{"compound": "ZnBeSe2", "space_group": "P-4m2", "system": "temperature: 300", "method": "HSE", "component of the lattice thermal conductivity tensor along c at 300 K (DFT-HSE06, BTE) [W/mK]": 18.64}